Simulation summary

the reaction SiClF3* → SiF3* + Cl* on Ni/Si-terminated NiSi(111) | r2SCAN+rVV10//rev-vdW-DF2 (remark: the same calculation in rev-vdW-DF2 missed its lab check) | energy barrier for the surface reaction from the adsorbed initial state 0.54 eV | transition-state energy referenced to the vapor-phase reactant 0.22 eV
bond scission in CHC* to give CH* and a carbon adatom on Ru(0001) with a pre-existing oxygen adlayer of 3.9 atoms per nm², A = 1.02 nm² | r2SCAN+rVV10//rev-vdW-DF2 (remark: the same calculation in rev-vdW-DF2 missed its lab check on clean surfaces' barriers) | energy barrier for the surface reaction from the adsorbed initial state 1.30 eV | reverse activation barrier from the separately adsorbed products 1.02 eV | change in transition-state energy from the clean surface, with both energies relative to the gas 0.97 eV